crystal & symmetry & functional & V/N [Å³/atom] \\
\hline
monoclinic ZnTl₂F₈ & C2/m, #12 & r2SCAN+rVV10 & 13.0 \\